Simulation summary

crystal	space group	case	method	remark	result
monoclinic HfO₂	-	oxygen divacancy, in its lowest form at each charge	HSE06 hybrid DFT	not checked against measurements	relaxation volume (charge 0) -2.1 Å³; slope of the formation energy with tensile biaxial strain in the (001) plane (charge 0) 0 meV/%; slope of the formation energy with tensile strain under uniaxial stress along [100] (charge 0) 3 meV/%
4H-SiC	P63mc	B on C's site next to a vacancy of C, in the lowest form on its migration path	r2SCAN meta-GGA	a rival form or path lies close; not checked against measurements	relaxation volume (charge +1, Fermi level at the valence band top) 4.4 Å³; relaxation volume (charge +1, Fermi level at the conduction band bottom) 4.8 Å³
diamond cubic Si	Fd-3m	Cu on Si's site, in its lowest form at each charge	DD-r²SCAN	the spin is unsure	relaxation volume (charge +1, Fermi level at the valence band top) -3.3 Å³; relaxation volume (charge +1, Fermi level at the conduction band bottom) -6.0 Å³; slope of the formation energy with tensile biaxial strain in the (001) plane (charge +1, Fermi level at the valence band top, minimum over orientations) -58 meV/%; slope of the formation energy with tensile biaxial strain in the (001) plane (charge +1, Fermi level at the valence band top, maximum over orientations) 194 meV/%; slope of the formation energy with tensile strain under uniaxial stress along [110] (charge +1, Fermi level at the valence band top, minimum over orientations) -27 meV/%; slope of the formation energy with tensile strain under uniaxial stress along [110] (charge +1, Fermi level at the valence band top, maximum over orientations) 91 meV/%